{"compound": "an O vacancy near the interface of nitrided SiO2 on the polar faces of 4H-SiC", "system": "0.6 Å into the amorphous SiO2 from interface 2, the C face, (000-1), of 4H-SiC against nitrided SiO2, total charge 0, reaction: Si-C + H2 → Si-H + H-C", "method": "r2SCAN + transition-state theory with a kT/h prefactor", "remark": "one path at one site in one model; may include a change elsewhere in the stack; the reactants have a lower arrangement; not checked against measurements", "log10(k_forward [s⁻¹]), ZPE included, at 125 °C": -11.9, "log10(k_forward [s⁻¹]), ZPE included, at 400 °C": -1.6}